Computed values

Compound & Symmetry & Case & Functional & Remark & Result \\
\hline
Ta$_7$Ni & I4/mmm & - & GGA-PBEsol & - & volume 17 Å³ per atom \\
V$_2$Mn$_3$Co & R$\bar{3}$m & - & SCAN & - & density of states within about 0.2 eV of the Fermi level 1.073 states/eV per atom \\
Te$_4$As$_3$PSe$_2$ & Cm & lattice fixed to that of Te$_4$As$_3$PS$_2$ & HSE06+D3(BJ) & - & theoretical band gap 0.6 eV \\
CdSe (cadmium selenide) & P6$_3$/mmc & C2/m symmetry prior to optimization & rSCAN & doubtful: it includes the strain energy of another functional's geometry & energy relative to the NiAs type structure -43.92 meV/atom \\